Calculated properties

| Formula | Space group | Case | Functional | Remark | Result |
|---|---|---|---|---|---|
| PbGe<sub>2</sub>S<sub>6</sub> | Fdd2, no. 43 | - | r2SCAN meta-GGA | - | bulk modulus B<sub>0</sub> 13 GPa |
| BaPt<sub>3</sub>Ga<sub>2</sub> | P6/mmm, no. 191 | - | LAK | doubtful: it includes the strain energy of another functional's geometry | E<sub>f</sub> -0.9 eV/atom |
| CdHg3Te4 | P-43m | - | DFT-LDA | doubtful: it includes the strain energy of another functional's geometry | energy of mixing ΔE<sub>mix</sub> (reference states: CdTe and HgTe, both in space group F-43m) 2.865 meV per atom |
| CoPtSi<sub>4</sub> | P4/mmm, no. 123 | under 9 GPa pressure | LAK | - | DOS within ~0.2 eV of E<sub>F</sub> 0.211 states/eV per atom |
| Ti<sub>2</sub>Se | P4/nmm, no. 129 | cell parameters taken from Zr<sub>2</sub>Se | HSE12s+SOC | - | DOS within ~0.2 eV of E<sub>F</sub> 0.248 states/eV per atom |
| Ta<sub>2</sub>CoRu<sub>5</sub> | I4/mmm, no. 139 | - | DFT-LDA | - | V/N 14 A^3/atom |
| BaAgSn<sub>3</sub> | I4mm, no. 107 | - | PBEsol+U | - | V/N 28 A^3/atom |
| InGaMo<sub>2</sub>O<sub>8</sub> | P-3m1, no. 164 | - | SCAN | - | E<sub>f</sub> -2.0 eV/atom |
| Ba3SrCl4Br4 | I4mm | - | DFT (PBEsol) | - | bulk modulus B<sub>0</sub> 32 GPa |
| AlB2-type NbB2 | P6/mmm | - | SCAN | - | V/N 9 A^3/atom |
| Y<sub>2</sub>S<sub>2</sub>Se | Immm, no. 71 | under +2.25% shear between [010] and [100] | HSE06 hybrid DFT | - | calculated bandgap energy 2.8 eV |
| NaScGeBr3Cl3 | P1 | - | DFT (PBEsol) | - | bulk modulus B<sub>0</sub> 19 GPa |
| In<sub>8</sub>As<sub>5</sub>Sb<sub>3</sub> | R3m, no. 160 | - | r2SCAN meta-GGA | - | E<sub>f</sub> -0.3 eV/atom |
| SnGe<sub>2</sub>Si<sub>5</sub> | P-42m, no. 111 | +2% [001] uniaxial strain | GFN1-xTB (tight binding) | - | strain energy per atom 2.119 meV per atom; tension-positive uniaxial stress 1.464 GPa |
| CsMg<sub>4</sub>PAs<sub>2</sub> | P4/mmm, no. 123 | - | evGW0@r2SCAN | - | calculated bandgap energy 2.2 eV |
| Sr<sub>4</sub>CdO<sub>5</sub> | I4/mmm, no. 139 | - | PBEsol+D3(BJ) | - | E<sub>f</sub> -2.8 eV/atom |